Formula, Space group, Case, Functional, Remark, Strain energy (at 11.2% tensile strain) [meV/atom], Strain energy (at 12.5% tensile strain) [meV/atom], Strain energy (at 15% tensile strain) [meV/atom], Strain energy (at 17.5% tensile strain) [meV/atom]
Ru, P63/mmc, "ordered alloy with Sn on 1 of 16 Ru sites, neutral Ru15Sn cell of symmetry P-6m2, in tension along [0001], other stresses relaxed", r2SCAN meta-GGA, "run without spin, though a magnetic state lies lower at the highest stress", 192.2, 225.0, 288.0, 348.4